{"compound": "HfTaN", "space_group": "P4/nmm, #129", "method": "PET-OMat-S (machine-learned potential)", "highest zone-centre vibration of the computed cell [cm⁻¹]": 561.6}
{"compound": "HgTl2ClF", "space_group": "I-4m2, #119", "method": "r2SCAN", "highest zone-centre vibration of the computed cell [cm⁻¹]": 205.4}
{"compound": "Ca2HfZrN4", "space_group": "P2/m, #10", "method": "HSE06", "highest zone-centre vibration of the computed cell [cm⁻¹]": 640.3}
{"compound": "KNaAl2Po3Te", "space_group": "C2", "method": "PET-MAD-S 1.6 (machine-learned potential)", "highest zone-centre vibration of the computed cell [cm⁻¹]": 329.4, "energy of mixing from Na2Al2Po3Te and K2Al2Po3Te in the Fmm2 structure [meV/atom]": 7.190}
{"compound": "Sr2Y2AgAuSe2Te4", "space_group": "Amm2", "method": "SevenNet-0 (machine-learned potential)", "highest zone-centre vibration of the computed cell [cm⁻¹]": 141.5, "energy of mixing from SrYAuSeTe2 and SrYAgSeTe2 in the Cmcm structure [meV/atom]": -1.878}
{"compound": "Li2InAlSe3S", "space_group": "Cm", "method": "PBEsol", "highest zone-centre vibration of the computed cell [cm⁻¹]": 420.6, "energy of mixing from Li2InAlSe4 and Li2InAlS4 in the I-42m structure [meV/atom]": 1.968}
{"compound": "ScFeAu4", "space_group": "P4/mmm, #123", "method": "PET-OMat-S (machine-learned potential)", "highest zone-centre vibration of the computed cell [cm⁻¹]": 245.2}
{"compound": "Zn4SnSiO8", "space_group": "I-4, #82", "method": "AM05", "highest zone-centre vibration of the computed cell [cm⁻¹]": 833.6}
{"compound": "Mg2ZnO3", "space_group": "Immm, #71", "method": "PBEsol", "highest zone-centre vibration of the computed cell [cm⁻¹]": 542.7}
{"compound": "HfPtHg", "space_group": "P21/m, #11", "method": "MACE-MPA-0 (machine-learned potential)", "highest zone-centre vibration of the computed cell [cm⁻¹]": 132.3}
{"compound": "K4InI3Br2", "space_group": "C2/m, #12", "method": "r2SCAN", "highest zone-centre vibration of the computed cell [cm⁻¹]": 127.3, "energy of mixing from K4InBr5 and K4InI5 in the I4/m structure [meV/atom]": 8.477}
{"compound": "CsRbCaClI3", "space_group": "Imm2, #44", "method": "MACE-MPA-0 (machine-learned potential)", "highest zone-centre vibration of the computed cell [cm⁻¹]": 228.7}
{"compound": "Zr4HfGa", "space_group": "P4/mmm, #123", "method": "PET-OMAD-S (machine-learned potential)", "remark": "doubtful: it relaxed to a cell whose proportions differ from the given one's by over 8%", "highest zone-centre vibration of the computed cell [cm⁻¹]": 232.5}
{"compound": "GeSi3", "space_group": "C2/m, #12", "method": "MACE-MPA-0 (machine-learned potential)", "highest zone-centre vibration of the computed cell [cm⁻¹]": 412.2}
{"compound": "Rb3K3Hg3Te2Se", "space_group": "Imm2, #44", "method": "PBEsol", "highest zone-centre vibration of the computed cell [cm⁻¹]": 114.8, "energy of mixing from RbKHgTe and RbKHgSe in the F-43m structure [meV/atom]": -2.367}
{"compound": "TiTaGe2As2", "space_group": "P4mm", "method": "PET-MAD-S 1.6 (machine-learned potential)", "highest zone-centre vibration of the computed cell [cm⁻¹]": 286.5}
{"compound": "Cd3HgSe4", "space_group": "Cm, #8", "method": "PBEsol", "highest zone-centre vibration of the computed cell [cm⁻¹]": 182.6, "energy of mixing from CdSe and HgSe in the P63mc structure [meV/atom]": 2.683}
{"compound": "ZrAuPb", "space_group": "P-6m2, #187", "method": "r2SCAN", "highest zone-centre vibration of the computed cell [cm⁻¹]": 149.8}
{"compound": "Ag2HgSiSe4", "space_group": "Pmn21", "method": "MACE-MPA-0 (machine-learned potential)", "highest zone-centre vibration of the computed cell [cm⁻¹]": 372.4}
{"compound": "Ba2SrCu6Al3", "space_group": "C2/m, #12", "method": "PBEsol", "highest zone-centre vibration of the computed cell [cm⁻¹]": 322.6, "energy of mixing from BaCu2Al and SrCu2Al in the R-3m structure [meV/atom]": 2.278}
{"compound": "Rb2VF4", "space_group": "I4/mmm, #139", "system": "(001) in-plane biaxial strain of -1%", "method": "PBEsol", "highest zone-centre vibration of the computed cell [cm⁻¹]": 517.9, "largest spin moment on one atom [μB]": 2.298, "energy relative to the unstrained cell [meV/atom]": 1.312, "mean in-plane stress, positive in tension [GPa]": -1.288}
{"compound": "Ba2SnO4", "space_group": "P21/m", "method": "HSE06", "highest zone-centre vibration of the computed cell [cm⁻¹]": 688.5}
{"compound": "AlGaAs2O8", "space_group": "I-4m2, #119", "method": "MACE-MPA-0 (machine-learned potential)", "highest zone-centre vibration of the computed cell [cm⁻¹]": 886.0}
{"compound": "Cu2ZnGeSe2S2", "space_group": "C2", "method": "PBEsol", "highest zone-centre vibration of the computed cell [cm⁻¹]": 347.7, "energy of mixing from Cu2ZnGeSe4 and Cu2ZnGeS4 in the I-42m structure [meV/atom]": 3.434}
{"compound": "Cu2MgSiSeSTe2", "space_group": "Cm", "method": "HSE06", "highest zone-centre vibration of the computed cell [cm⁻¹]": 450.1, "energy of mixing from Cu2MgSiSe2Te2 and Cu2MgSiS2Te2 in the Fmm2 structure [meV/atom]": -0.810}
{"compound": "AlGaO2", "space_group": "Imm2, #44", "method": "PBEsol", "highest zone-centre vibration of the computed cell [cm⁻¹]": 719.3}
{"compound": "Mg3NiO4", "space_group": "Pm-3m, #221", "system": "uniaxial strain ε = -1.5% along [110]", "method": "PBEsol", "highest zone-centre vibration of the computed cell [cm⁻¹]": 559.8, "largest spin moment on one atom [μB]": 1.275, "energy relative to the unstrained cell [meV/atom]": 1.945, "uniaxial stress, positive in tension [GPa]": -4.587}
{"compound": "Sr2CaZn2P4", "space_group": "C2/m, #12", "method": "r2SCAN", "highest zone-centre vibration of the computed cell [cm⁻¹]": 405.5, "energy of mixing from Sr3Zn2P4 and Ca3Zn2P4 in the C2/m structure [meV/atom]": -10.86}
{"compound": "RbPbSbBr2Cl4", "space_group": "C2, #5", "method": "PBEsol", "highest zone-centre vibration of the computed cell [cm⁻¹]": 228.7, "energy of mixing from RbPbSbCl6 and RbPbSbBr6 in the P312 structure [meV/atom]": -1.036}
{"compound": "YAlO3", "space_group": "Pnma, #62", "method": "HISS", "highest zone-centre vibration of the computed cell [cm⁻¹]": 763.1}
{"compound": "CdHg3SeS2Te", "space_group": "Cm, #8", "method": "r2SCAN", "highest zone-centre vibration of the computed cell [cm⁻¹]": 250.9, "energy of mixing from CdHg3Se3Te and CdHg3S3Te in the R3m structure [meV/atom]": 2.072}
{"compound": "CsVTeSe2", "space_group": "P-1", "method": "r2SCAN", "highest zone-centre vibration of the computed cell [cm⁻¹]": 359.2}